Within r2SCAN+U, monoclinic KCuPO4·H2O (No. 14) is found to have a P 3p orbital occupancy per atom of 1.1, a centroid of the occupied P 3p PDOS (E_VBM = 0) of -5.06 eV, an O 2p orbital occupancy per atom of 5.1 and a centroid of the occupied O 2p PDOS (E_VBM = 0) of -2.95 eV.
tetragonal LaZnSn2 (No. 129) was studied in DFT-r2SCAN, where its La 5d orbital occupancy per atom equals 2.4, its La 5d-band center vs. E_F (occupied states) equals -2.11 eV, its La 4f orbital occupancy per atom equals 0.2, its La 4f-band center vs. E_F (occupied states) equals -1.35 eV, its Zn 3d orbital occupancy per atom equals 10 and its Zn 3d-band center vs. E_F (occupied states) equals -7.63 eV.
Within DFT-r2SCAN, monoclinic NbIrSi (No. 11) is found to have an unscreened Drude plasma energy of 1.95 eV, a lowest of the three principal unscreened plasma energies of 1.37 eV, a lowest plasmon energy of 22.84 eV, a solar absorptance at zero transmittance of 45 %, a T_lum (film thickness 10 nm) of 16 % and a hyperbolic bandwidth of 0.00 eV.
C16H20FNO2 (P1) was studied in r2SCAN+rVV10, where its average volume per atom equals 8 Å3/atom.
monoclinic LaNbVO6 (No. 5) was studied in r2SCAN+U shifted to the HSE06 gap, where its long-wavelength limit of the optical refractive index n_∞ equals 2.11, its clamped-ion dielectric permittivity ε(∞) equals 4.46, its 589 nm refractive index equals 2.17, its zero-frequency electronic birefringence Δn(0) equals 0.179, its Δn at 589 nm equals 0.204 and its Abbe number V_d equals 23.
Within DFT-r2SCAN, monoclinic CaLa2PdO6 (No. 14) is found to have an O 2p orbital occupancy per atom of 4.9 and a centroid of the occupied O 2p PDOS (E_VBM = 0) of -2.06 eV.
monoclinic HI2 (No. 12) was studied in r2SCAN+rVV10, where its L* equals 47, its color coordinate a* equals 25, its CIELAB yellow-blue coordinate b* equals 1 and its metric chroma C*_ab equals 25.
Within DFT-r2SCAN, rhombohedral LiPd2Al4 (No. 166) is found to have an average volume per atom of 15 Å3/atom.